amorphous HfO2 surface with 6.7 OH per nm², after ligand-exchange chemisorption O-H* + Ru(dmpd)2 → O-Ru(dmpd)* + Hdmpd, reaction Ru(dmpd)* + H2 → RuH* + Hdmpd, slab cell with a surface area of 1.19 nm²
functional: rev-vdW-DF2//r2SCAN+rVV10
remark: not checked against measurements; one patch of a glass that a learned potential made; the precursor's own reaction is doubtful; the reference surface relaxed to a lower form
transition-state energy (relative to the separated reactants): 0.00 eV
reaction energy (from the separated reactants to the adsorbed products): -0.15 eV

pristine TiN(100), reaction Mo(cht)(CO)3 → Mo(cht)(CO)2* + CO* (and then CO leaves to the gas; Mo(cht)(CO)3 = tricarbonyl(cycloheptatriene)molybdenum) at a full inhibitor layer of bis(dimethylamino)dimethylsilane (bound by SiMe2(NMe2)2 → SiC4H12N* + C2H6N*; 1.1 per nm²), less one molecule per cell,, slab cell with a surface area of 1.78 nm²
functional: rev-vdW-DF2//r2SCAN+rVV10
remark: not checked against measurements; a spectator ligand has slipped on or left its metal
transition-state energy (relative to the separated reactants): -1.16 eV
activation barrier (from the adsorbed state): 0.44 eV
shift of the transition-state energy by the inhibitor (inhibited less uninhibited surface, each at its best site): -0.57 eV